According to r2SCAN + SOC, electron transport in Ba5OSe4 (I4, tetragonal) has a Seebeck coefficient S at T = 600 K and doping concentration 1e+18 cm⁻³ of -608 uV/K, a Seebeck coefficient S at T = 600 K and doping concentration 1e+19 cm⁻³ of -411 uV/K, a Seebeck coefficient S at T = 600 K and doping concentration 1e+20 cm⁻³ of -222 uV/K and a Seebeck coefficient S at T = 600 K and doping concentration 1e+21 cm⁻³ of -69 uV/K.

According to HSE06 + SOC, valence-band holes in B12ClCs3H12 (R-3m, rhombohedral) has a Seebeck coefficient S at T = 600 K and doping concentration 1e+18 cm⁻³ of 809 uV/K, a Seebeck coefficient S at T = 600 K and doping concentration 1e+19 cm⁻³ of 610 uV/K, a Seebeck coefficient S at T = 600 K and doping concentration 1e+20 cm⁻³ of 412 uV/K and a Seebeck coefficient S at T = 600 K and doping concentration 1e+21 cm⁻³ of 211 uV/K.

At the HSE06 level, electron transport in B2Ir3Tm (P6/mmm, hexagonal) shows a Seebeck coefficient S at T = 600 K and doping concentration 1e+18 cm⁻³ of -12 uV/K, a Seebeck coefficient S at T = 600 K and doping concentration 1e+19 cm⁻³ of -12 uV/K, a Seebeck coefficient S at T = 600 K and doping concentration 1e+20 cm⁻³ of -12 uV/K and a Seebeck coefficient S at T = 600 K and doping concentration 1e+21 cm⁻³ of -12 uV/K.

At the r2SCAN+U + SOC level, valence-band holes in F6NiSr (R-3m, rhombohedral) shows a Seebeck coefficient S at T = 600 K and doping concentration 1e+18 cm⁻³ of 779 uV/K, a Seebeck coefficient S at T = 600 K and doping concentration 1e+19 cm⁻³ of 581 uV/K, a Seebeck coefficient S at T = 600 K and doping concentration 1e+20 cm⁻³ of 384 uV/K and a Seebeck coefficient S at T = 600 K and doping concentration 1e+21 cm⁻³ of 200 uV/K.

At the HSE06 + SOC level, electron transport in Mg(H2PO4)2·2H2O (P2_1/c, monoclinic) shows a Seebeck coefficient S at T = 600 K and doping concentration 1e+18 cm⁻³ of -493 uV/K, a Seebeck coefficient S at T = 600 K and doping concentration 1e+19 cm⁻³ of -298 uV/K and a Seebeck coefficient S at T = 600 K and doping concentration 1e+20 cm⁻³ of -124 uV/K.

According to r2SCAN + SOC, valence-band holes in Ba4MgN6Si2 (Fddd, orthorhombic) has a Seebeck coefficient S at T = 600 K and doping concentration 1e+18 cm⁻³ of 768 uV/K, a Seebeck coefficient S at T = 600 K and doping concentration 1e+19 cm⁻³ of 569 uV/K, a Seebeck coefficient S at T = 600 K and doping concentration 1e+20 cm⁻³ of 371 uV/K and a Seebeck coefficient S at T = 600 K and doping concentration 1e+21 cm⁻³ of 171 uV/K.

According to HSE06 + SOC, electron transport in ordered Ba0.25Sr0.75O (Cmmm, orthorhombic) has a Seebeck coefficient S at T = 600 K and doping concentration 1e+18 cm⁻³ of -591 uV/K, a Seebeck coefficient S at T = 600 K and doping concentration 1e+19 cm⁻³ of -394 uV/K, a Seebeck coefficient S at T = 600 K and doping concentration 1e+20 cm⁻³ of -210 uV/K and a Seebeck coefficient S at T = 600 K and doping concentration 1e+21 cm⁻³ of -71 uV/K.

At the r2SCAN + SOC level, electron transport in wurtzite CdO (P6_3mc, hexagonal) (remark: The undoped crystal's own electrons and holes change the coefficient by 10 μV/K or more up to 10¹⁸ per cm³ at 600 K and up to 10¹⁹ at 900 K, and the second set's often at heavier doping and lower temperature too. Those values hang on the gap, and on giving electrons and holes the same relaxation time. r2SCAN usually makes a gap too narrow. HSE06 gives these bands a gap of 1.10 eV) shows a Seebeck coefficient S at T = 600 K and doping concentration 1e+18 cm⁻³ of -136 uV/K and a Seebeck coefficient S at T = 600 K and doping concentration 1e+19 cm⁻³ of -113 uV/K.

At the HSE06 + SOC level, electron transport in alpha-AuSe shows a Seebeck coefficient S at T = 600 K and doping concentration 1e+18 cm⁻³ of -23 uV/K, a Seebeck coefficient S at T = 600 K and doping concentration 1e+19 cm⁻³ of -23 uV/K, a Seebeck coefficient S at T = 600 K and doping concentration 1e+20 cm⁻³ of -26 uV/K and a Seebeck coefficient S at T = 600 K and doping concentration 1e+21 cm⁻³ of -43 uV/K.

According to r2SCAN + SOC, valence-band holes in Au3NbTe4 (P-43m, cubic) (remark: The undoped crystal's own electrons and holes change the coefficient by 10 μV/K or more up to 10¹⁸ per cm³ at 900 K, and the second set's often at heavier doping and lower temperature too. Those values hang on the gap, and on giving electrons and holes the same relaxation time. r2SCAN usually makes a gap too narrow. HSE06 gives these bands a gap of 1.46 eV) has a Seebeck coefficient S at T = 600 K and doping concentration 1e+18 cm⁻³ of 524 uV/K, a Seebeck coefficient S at T = 600 K and doping concentration 1e+19 cm⁻³ of 330 uV/K, a Seebeck coefficient S at T = 600 K and doping concentration 1e+20 cm⁻³ of 165 uV/K and a Seebeck coefficient S at T = 600 K and doping concentration 1e+21 cm⁻³ of 96 uV/K.

According to HSE06 + SOC, valence-band holes in wurtzite BeS has a Seebeck coefficient S at T = 600 K and doping concentration 1e+18 cm⁻³ of 628 uV/K, a Seebeck coefficient S at T = 600 K and doping concentration 1e+19 cm⁻³ of 431 uV/K, a Seebeck coefficient S at T = 600 K and doping concentration 1e+20 cm⁻³ of 243 uV/K and a Seebeck coefficient S at T = 600 K and doping concentration 1e+21 cm⁻³ of 98 uV/K.

According to r2SCAN + SOC, holes in Ca2Al(SO4)2ClF2·4H2O (I4/m) (remark: The holes are so heavy that they may hop rather than move in bands, which the calculation assumes) has a Seebeck coefficient S at T = 600 K and doping concentration 1e+18 cm⁻³ of 807 uV/K, a Seebeck coefficient S at T = 600 K and doping concentration 1e+19 cm⁻³ of 608 uV/K, a Seebeck coefficient S at T = 600 K and doping concentration 1e+20 cm⁻³ of 410 uV/K and a Seebeck coefficient S at T = 600 K and doping concentration 1e+21 cm⁻³ of 210 uV/K.